{"compound": "KCaAt3", "space_group": "P63/mmc", "method": "DFT-r2SCAN", "wavenumber of the lowest-lying optical phonon at the Brillouin zone centre (negative if imaginary) [cm-1]": -35.73, "orientationally averaged electronic relative permittivity εr,∞": 3.499, "direction-averaged n(0)": 1.871, "refractive index difference ne − no": -0.001}